Crystal & Symmetry & Functional & Remark & Energy of mixing from Ni8GeSi3 and Pt8GeSi3 in the Pm structure [meV/atom] \\
\hline
PtNi7GeSi3 & Pm & PBE & doubtful: the cell and its end members may not have kept one structure & 2.310 \\